Computed values

Ga2ScN3 in No. 44
functional: vdW-DF
calculated lowest direct bandgap: 2.824 eV

Ga7As3Sb4 in No. 160
functional: r²SCAN0+SOC
calculated lowest direct bandgap: 0.574 eV

AgY3O6 in No. 10, using the La3AgO6 cell parameters
functional: r2SCAN meta-GGA
calculated lowest direct bandgap: 1.017 eV

Pt3S4Se2 in P3m1
functional: HSE06 hybrid DFT
calculated lowest direct bandgap: 1.327 eV

ZnBe3Se4 in No. 215
functional: HSE06 hybrid DFT
calculated lowest direct bandgap: 3.590 eV

InHI in Immm
functional: DSH
calculated lowest direct bandgap: 2.394 eV

Cd3HgTe4 in No. 121
functional: AM05
calculated lowest direct bandgap: 0.252 eV
experimental value: Cd0.75Hg0.25Te (alloy, F-43m): optical gap 1.15 eV (film, electrodeposited as x = 0.72, annealed at 300 C with Hg loss, optical absorption)

BaSrSn2Te4 in P2/m
functional: HSE06 hybrid DFT
calculated lowest direct bandgap: 1.689 eV

BeO in No. 176
functional: B1WC
calculated lowest direct bandgap: 8.126 eV
experimental value: BeO (P63mc): band gap 10.5 eV

K4H2ClBr in No. 10, under 8 GPa pressure
functional: evGW0@r²SCAN
calculated lowest direct bandgap: 7.670 eV

CsAuC2 in P4/mmm
functional: HSE06 hybrid DFT
calculated lowest direct bandgap: 2.921 eV

ZnMg4Se2Te3 in No. 160
functional: HSE03
calculated lowest direct bandgap: 1.739 eV

ZnAuCsSe2 in No. 67, +2.25% shear deformation between [001] and [100]
functional: AM05
calculated lowest direct bandgap: 1.839 eV

YLaO2H2 in No. 115
functional: DFT (PBEsol)
calculated lowest direct bandgap: 3.400 eV

Hg3BeMg2Se3Te3 in No. 8
functional: HSE06 hybrid DFT
calculated lowest direct bandgap: 0.959 eV

Pt2TiZrSi2 in No. 115, -3% (001) biaxial strain
functional: LAK
calculated lowest direct bandgap: 1.261 eV